Simulation summary

| Crystal | Symmetry | Functional | Calculated band gap [eV] | experiment |
|---|---|---|---|---|
| tricalcium dinitride | P-3m1 | EV93 | 2.0 | Ca3N2 (α, anti-bixbyite, Ia-3): band gap = 1.55 eV |